CoRuAl2 [P4/mmm, tetragonal] by PBEsol → lowest optical phonon at the zone centre (negative if imaginary) 183.1 cm⁻¹
trigonal tellurium [P3121, trigonal], -2.25% axial strain along [11-20] at fixed cross-section by PBEsol → lowest optical phonon at the zone centre (negative if imaginary) 78.51 cm⁻¹
Sr2AsF [P4/mmm], -3% biaxial strain in the (001) plane by PBEsol → lowest optical phonon at the zone centre (negative if imaginary) -26.05 cm⁻¹
GeSSe, 2D form by PBEsol → lowest optical phonon at the zone centre (negative if imaginary) 123.3 cm⁻¹
cubic aluminum phosphide, [110] axis strained uniaxially by +1.6% by PBEsol → lowest optical phonon at the zone centre (negative if imaginary) 429.4 cm⁻¹, mean electronic relative permittivity 8.357, long-wavelength refractive index (mean over directions) 2.891 [observed: unstrained AlP (F-43m): electronic permittivity = 7.5 (300 K); unstrained AlP (zincblende, F-43m): refractive index = 3 (298 K)]
Sn3Ge [P-4m2], -2.4% biaxial strain in the (001) plane by PET-OMAD-S (machine-learned potential) → lowest optical phonon at the zone centre (negative if imaginary) 36.61 cm⁻¹
CuPt-ordered GaAlAs2 [R3m, rhombohedral], 0.5 GPa by PBEsol → lowest optical phonon at the zone centre (negative if imaginary) 62.28 cm⁻¹
Pb2SO5 [C2/m, monoclinic] by r2SCAN → lowest optical phonon at the zone centre (negative if imaginary) 35.80 cm⁻¹, mean electronic relative permittivity 3.807, long-wavelength refractive index (mean over directions) 1.951 [observed: refractive index = 1.99 (lanarkite, at 589 nm, single tabulated index)]
ScYN2 [P4/mmm, tetragonal] by PBE → lowest optical phonon at the zone centre (negative if imaginary) -172.3 cm⁻¹
zirconium titanate (ZrTiO4) [Cmmm, orthorhombic] by PBE → lowest optical phonon at the zone centre (negative if imaginary) -210.5 cm⁻¹, mean electronic relative permittivity 6.444, long-wavelength refractive index (mean over directions) 2.538 [observed: ZrTiO4 (Pbcn): refractive index = 2.2 (film, at 500 nm)]
GaAlSb2 [R3m], -1.5% uniaxial strain along [0001] by LDA → lowest optical phonon at the zone centre (negative if imaginary) 44.70 cm⁻¹
CoAl2 [P-3m1] by PET-OMat-S (machine-learned potential) → lowest optical phonon at the zone centre (negative if imaginary) 162.7 cm⁻¹
HfV2O6 [C222, orthorhombic] by PET-OMat-S (machine-learned potential) → lowest optical phonon at the zone centre (negative if imaginary) 67.94 cm⁻¹
HgCd3S2Se2 [P3m1, trigonal], (0001) biaxial strain, ε = +1% by Stillinger-Weber (force field) → lowest optical phonon at the zone centre (negative if imaginary) 46.29 cm⁻¹
AgCuAl [Imm2, orthorhombic] by PBEsol → lowest optical phonon at the zone centre (negative if imaginary) 142.5 cm⁻¹
hcp iron, (0001) biaxial strain, ε = +0.5% by PBEsol → lowest optical phonon at the zone centre (negative if imaginary) 245.4 cm⁻¹